With an optimally tuned hybrid (PBE-based), we obtain for S6O18 [R-3] a calculated excess of the least direct gap over the band gap, by the optimally tuned hybrid of 0.05 eV, a tuned share of exact exchange at short range of 37.1 % and a spread of the Wannier function that it's tuned on of 1.07 Å².
Calculations on BVO [Ama2] with an optimally tuned hybrid (PBE-based, with a spin-orbit correction) yield a calculated excess of the least direct gap over the band gap, by the optimally tuned hybrid of 0.01 eV.
Calculations on LaAlO3 [C2/c] with an optimally tuned hybrid (PBE-based, with a spin-orbit correction) yield a calculated excess of the least direct gap over the band gap, by the optimally tuned hybrid of 0.03 eV.
With an optimally tuned hybrid (PBE-based, with a spin-orbit correction), we obtain for rubidium metaphosphate [Immm] a calculated excess of the least direct gap over the band gap, by the optimally tuned hybrid of 0.00 eV.
Calculations on BiHg3SeS3Br [P6_3mc] with an optimally tuned hybrid (PBE-based, with a spin-orbit correction) yield a calculated excess of the least direct gap over the band gap, by the optimally tuned hybrid of 0.15 eV.
Calculations on double perovskite LiLa2TaO6 with an optimally tuned hybrid (PBE-based, with a spin-orbit correction) yield a calculated excess of the least direct gap over the band gap, by the optimally tuned hybrid of 0.00 eV.
Calculations on LuYMgSnO6 [Pc] with an optimally tuned hybrid (PBE-based, with a spin-orbit correction) yield a calculated excess of the least direct gap over the band gap, by the optimally tuned hybrid of 0.00 eV.
Calculations on aragonite CaCO3 [Pnma] with an optimally tuned hybrid (PBE-based) yield a calculated excess of the least direct gap over the band gap, by the optimally tuned hybrid of 0.01 eV, a tuned share of exact exchange at short range of 36.7 % and a spread of the Wannier function that it's tuned on of 1.67 Å².
With an optimally tuned hybrid (PBE-based, with a spin-orbit correction), we obtain for K4(SeS)(CO3) [P3m1] a calculated excess of the least direct gap over the band gap, by the optimally tuned hybrid of 0.00 eV.
With an optimally tuned hybrid (PBE-based, with a spin-orbit correction), we obtain for gallium phosphate [I4_1] a calculated excess of the least direct gap over the band gap, by the optimally tuned hybrid of 0.31 eV.
With an optimally tuned hybrid (PBE-based, with a spin-orbit correction), we obtain for LiLuScTaO6 [R3] a calculated excess of the least direct gap over the band gap, by the optimally tuned hybrid of 0.01 eV.
Calculations on zircon-type yttrium arsenate with an optimally tuned hybrid (PBE-based, with a spin-orbit correction) yield a calculated excess of the least direct gap over the band gap, by the optimally tuned hybrid of 0.00 eV.